alpha-cristobalite SiO2 by BKS (force field) => relative energy vs. the P6422 polymorph 45.38 meV/atom
CrSi2 (space group #225) by PET-OMat-S (machine-learned potential) => relative energy vs. the P6422 polymorph 502.4 meV/atom
CO2 (space group #136) by PBEsol => relative energy vs. the P6422 polymorph 740.4 meV/atom
NbSi2 (space group Fm-3m) by PBE => relative energy vs. the P6422 polymorph 911.3 meV/atom
WSi2 (space group #191) by PBEsol (remark: doubtful: it includes the strain energy of another functional's geometry) => relative energy vs. the P6422 polymorph 615.5 meV/atom
rutile TiO2 (space group P42/mnm) by Buckingham (force field) => relative energy vs. the P6422 polymorph -517.9 meV/atom